monoclinic ZrO2 (space group P21/c), Cl on O's site, charge 0, spin 1/2, on the O site with 3 Zr at a mean 2.09 Å, about C1 symmetry, nucleus: Zr with 6 O at 2.10 to 2.27 Å and 1 Cl at 2.44 Å, with the most spin by HSE (remark: not checked against measurements) => quadrupole interaction constant eQV_zz/h for zirconium-91 -24.9 MHz, EFG asymmetry parameter η 0.19